First-principles data

Q: What does PBEsol at r²SCAN's lattice give for a C–C defect pair (C_{Si}–C_{Si}) in 4H-SiC (4H polytype, charge +1, C1 symmetry)?
A: The mean distance from C to 3 C neighbours (for the defect's C with the shorter distance to its nearest C) is 1.532 Å and the bond length C-C (the 4th shortest at the defect) is 1.563 Å.